* copper dialuminide (space group I4/mcm), vacancy-mediated migration of Li, on Al's site, paired with a vacancy of Al, rich limits set by the pure elements or spontaneous vacancies, ignoring other compounds: DFT-r2SCAN (remark: this method missed its lab check; an upper bound; diffusion in real samples may be far faster) diffusion activation energy at the equilibrium vacancy concentration under Cu-rich conditions 1.60 eV, diffusion activation energy at the equilibrium vacancy concentration under Al-rich conditions 1.84 eV
* WSi2 (space group I4/mmm), Co migration by the vacancy mechanism, on W's site, paired with a vacancy of W, rich limits set by the pure elements or spontaneous vacancies, ignoring other compounds: optB86b-vdW on r²SCAN geometries (remark: the same calculation in r2SCAN missed its lab check; may not be converged with the cell's size; an upper bound; diffusion in real samples may be far faster) diffusion activation energy at the equilibrium vacancy concentration under W-rich conditions 8.86 eV, diffusion activation energy at the equilibrium vacancy concentration under Si-rich conditions 7.94 eV
* molybdenum (space group Im$\bar{3}$m), vacancy-mediated migration of Si, on Mo's site, paired with a vacancy of Mo: RPBE on r²SCAN geometries (remark: the same calculation in r2SCAN missed its lab check on differences between solutes) diffusion activation energy at the equilibrium vacancy concentration 3.86 eV, extrinsic diffusion activation energy (fixed vacancy concentration) 1.07 eV
* nickel monosilicide (space group Pnma), V$_{\mathrm{Ni}}$ migration, self-diffusion, axes b < a < c, rich limits set by the pure elements or spontaneous vacancies, ignoring other compounds: DFT-r2SCAN (remark: this method missed its lab check; an upper bound; diffusion in real samples may be far faster) diffusion activation energy at the equilibrium vacancy concentration under Ni-rich conditions 4.60 eV, diffusion activation energy at the equilibrium vacancy concentration under Si-rich conditions 3.65 eV